Calculated properties

tetragonal La2IrO5 [I4/m, tetragonal]
functional: r2SCAN
remark: has imaginary modes; without LO-TO splitting
top zone-centre optical mode: 742 cm^-1

rhombohedral BiMg2InO6 [R3, rhombohedral]
functional: r2SCAN
Kurtz–Perry effective second-harmonic generation coefficient d_KP: 8.90 pm/V
maximum second-order NLO coefficient d for co-polarized fundamental and SH waves: 14.1 pm/V
Miller's delta: 0.201 pm/V

orthorhombic CsGaH4 [Pnma, orthorhombic]
functional: r2SCAN
band center of the strongest IR absorption: 1760 cm^-1
intensity of the strongest infrared line: 839 km/mol
infrared intensity sum: 4695 km/mol
maximum polar-mode LO frequency ω_LO: 1857 cm^-1

α-V2C
functional: r2SCAN
resistivity temperature coefficient α at room temperature: 0.43 % per K
77 K resistivity: 4.3 uOhm cm
300 K resistivity of a 8 nm line along the most conductive of the three axes: 61 uOhm cm
current-weighted electron mean free path at room temperature: 4.4 nm
transport relaxation time τ_tr (Drude model, 300 K): 15 fs
κ_e (Wiedemann–Franz, 300 K): 15 W/(m·K)